| formula | symmetry | theory | wavelength of the reflectance dip [nm] | reflectance at the local minimum of the reflection spectrum [%] |
|---|---|---|---|---|
| Fe$_3$Co$_4$Ga | P4/mmm | r2SCAN | 460 | 53 |
| CaNiAl$_6$ | P4/mmm | r2SCAN | 630 | 49 |
| Sc$_3$O$_2$S$_2$ | C2/m | r2SCAN | 560 | 8 |
| CaAu$_2$Ge$_2$ | I4/mmm | r2SCAN | 640 | 40 |